Simulation summary

| formula | space group | case | functional | remark | result |
|---|---|---|---|---|---|
| (110)-oriented Pd₄AuZn₅ surface | P4/mmm | film 8.1 angstroms in thickness | HSE06 | doubtful | D(E) averaged from about 0.2 eV below to about 0.2 eV above EF 0.320 states/eV per atom |
| dysprosium monosulfide | - | (110) slab, approx. thickness 8 Å, Y instead of the outermost Dy | r2SCAN | doubtful: the cell isn't fully relaxed | D(E) averaged from about 0.2 eV below to about 0.2 eV above EF 0.861 states/eV per atom; spin polarization near the Fermi level -69.85 %; maximum atom-resolved spin moment 4.586 Bohr magnetons |
| Sc6PAs5 | C2/m | (010) surface, 17.1 Å film | r²SCAN+D3(BJ) | - | D(E) averaged from about 0.2 eV below to about 0.2 eV above EF 0.164 states/eV per atom |
| (112̄0)-oriented Ag₆Cu surface | R3̄m | film 5.7 angstroms in thickness | r2SCAN | - | D(E) averaged from about 0.2 eV below to about 0.2 eV above EF 0.328 states/eV per atom |
| Cr2ZrS4 | C2/m | (001) surface, 16.2 Å film | HSE06 | - | D(E) averaged from about 0.2 eV below to about 0.2 eV above EF 0.249 states/eV per atom; spin polarization near the Fermi level 47.72 %; maximum atom-resolved spin moment 3.277 Bohr magnetons |
| Pd2InAl | - | (110) film, about 9 Å thick, with Ga for the outermost Al | HSE06 | doubtful | D(E) averaged from about 0.2 eV below to about 0.2 eV above EF 0.281 states/eV per atom |
| (110)-oriented Ta₅Fe surface | P4/mmm | film 6.7 angstroms in thickness | PBEsol | - | D(E) averaged from about 0.2 eV below to about 0.2 eV above EF 1.354 states/eV per atom; spin polarization near the Fermi level 6.63 %; maximum atom-resolved spin moment 0.976 Bohr magnetons |
| RuPtP | F-43m | (110) surface, 7.8 Å film | rMGGAC | - | D(E) averaged from about 0.2 eV below to about 0.2 eV above EF 0.481 states/eV per atom |
| (110)-oriented Rh₅Zn₄Si surface | P4/mmm | film 4.2 angstroms in thickness | PBEsol | doubtful | D(E) averaged from about 0.2 eV below to about 0.2 eV above EF 1.153 states/eV per atom |
| U2Pd2In | P4/mbm | (100) surface, 7.5 Å film | PBEsol | - | D(E) averaged from about 0.2 eV below to about 0.2 eV above EF 1.876 states/eV per atom; spin polarization near the Fermi level 8.75 %; maximum atom-resolved spin moment 0.283 Bohr magnetons |
| (100)-oriented Mg₂YIn₃ surface | Cmmm | film 4.5 angstroms in thickness | r2SCAN | doubtful | D(E) averaged from about 0.2 eV below to about 0.2 eV above EF 0.708 states/eV per atom |
| (100)-oriented AuAg₄In surface | C2/m | film 4.3 angstroms in thickness | PBEsol | doubtful | D(E) averaged from about 0.2 eV below to about 0.2 eV above EF 0.373 states/eV per atom |
| (010)-oriented TiWB₂ surface | Pmc2₁ | film 9.0 angstroms in thickness | BLYP | - | D(E) averaged from about 0.2 eV below to about 0.2 eV above EF 0.523 states/eV per atom |
| (112̄0)-oriented PtCu₂ surface | P3̄m1 | film 4.0 angstroms in thickness | r2SCAN | - | D(E) averaged from about 0.2 eV below to about 0.2 eV above EF 0.796 states/eV per atom |
| AuSnAs | P3m1 | (11-20) surface, 9.8 Å film | HSE06 | - | D(E) averaged from about 0.2 eV below to about 0.2 eV above EF 0.467 states/eV per atom |
| (101̄0)-oriented TiTaAl surface | P6₃/mmc | film 3.9 angstroms in thickness | SCAN+rVV10 | - | D(E) averaged from about 0.2 eV below to about 0.2 eV above EF 1.093 states/eV per atom |
| TaMoS2Se2 | Pmc21 | sheet, 2 layers | HSE06+D3(BJ) | - | D(E) averaged from about 0.2 eV below to about 0.2 eV above EF 0.311 states/eV per atom |
| (100)-oriented CuIn₅ surface | I4/mcm | film 3.5 angstroms in thickness | HSE06 | doubtful | D(E) averaged from about 0.2 eV below to about 0.2 eV above EF 0.312 states/eV per atom |
| NiSnSb2 | P3m1 | (11-20) surface, 4.1 Å film | PBEsol | - | D(E) averaged from about 0.2 eV below to about 0.2 eV above EF 0.750 states/eV per atom |
| Sc₂O | - | (101) slab, ≈12-Å-thick layer | r2SCAN | - | D(E) averaged from about 0.2 eV below to about 0.2 eV above EF 0.824 states/eV per atom |
| (001)-oriented La₄Zn₂O surface | I4/mmm | film 14.6 angstroms in thickness | PBEsol | - | D(E) averaged from about 0.2 eV below to about 0.2 eV above EF 0.880 states/eV per atom |
| CaIrGaAl | C2/m | (001) surface, 7.1 Å film | r2SCAN | - | D(E) averaged from about 0.2 eV below to about 0.2 eV above EF 0.507 states/eV per atom |
| (110)-oriented Ir₄CuAl₅ surface | P4/mmm | film 8.4 angstroms in thickness | rev-vdW-DF2 | - | D(E) averaged from about 0.2 eV below to about 0.2 eV above EF 0.393 states/eV per atom |
| VPd | P4/nmm | - | r2SCAN | - | D(E) averaged from about 0.2 eV below to about 0.2 eV above EF 0.983 states/eV per atom |